SrCu2 [P6/mmm]; r2SCAN meta-GGA; bulk modulus 51 GPa